{"formula": "AlN (aluminum nitride)", "sg": "P6₃mc", "case": "ordered alloy with Zn on 1 of 8 Al sites, WZ structure, P3m1 Al₇ZnN₈ cell, charge state q = 0, (101̄0)[1̄21̄0] shear loading, other σij = 0", "xc": "DFT (r2SCAN)", "μ_tot per 16-atom cell (shear strain γ = 0%) [μB]": 1, "μ_tot per 16-atom cell (shear strain γ = 1.4%) [μB]": 1, "μ_tot per 16-atom cell (shear strain γ = 3.5%) [μB]": 1, "μ_tot per 16-atom cell (shear strain γ = 7%) [μB]": 1, "μ_tot per 16-atom cell (shear strain γ = 10.5%) [μB]": 0.99, "μ_tot per 16-atom cell (shear strain γ = 14%) [μB]": 0.96}
{"formula": "Ni (nickel)", "sg": "Fm3̄m", "case": "shear plane (111), shear direction [112̄], remaining stresses zero", "xc": "DFT (PBEsol)", "μ_tot per 1-atom cell (shear strain γ = 0%) [μB]": 0.62, "μ_tot per 1-atom cell (shear strain γ = 1.4%) [μB]": 0.62, "μ_tot per 1-atom cell (shear strain γ = 3.5%) [μB]": 0.62, "μ_tot per 1-atom cell (shear strain γ = 7%) [μB]": 0.62, "μ_tot per 1-atom cell (shear strain γ = 10.5%) [μB]": 0.62, "μ_tot per 1-atom cell (shear strain γ = 12.2%) [μB]": 0.61}
{"formula": "C (carbon)", "sg": "Fd3̄m", "case": "ordered alloy with N on 1 of 16 C sites, charge-neutral C₁₅N cell with R3m symmetry, sheared on the (111) plane in the [112̄] direction, remaining stresses relaxed to zero", "xc": "DFT (r2SCAN)", "remark": "the cell distorts with no load, and only one orientation of that was followed", "μ_tot per 16-atom cell (shear strain γ = 0%) [μB]": 0.87, "μ_tot per 16-atom cell (shear strain γ = 1.4%) [μB]": 0.87, "μ_tot per 16-atom cell (shear strain γ = 3.5%) [μB]": 0.86, "μ_tot per 16-atom cell (shear strain γ = 5.2%) [μB]": 0.82, "μ_tot per 16-atom cell (shear strain γ = 6.1%) [μB]": 0.80, "μ_tot per 16-atom cell (shear strain γ = 7%) [μB]": 0.77}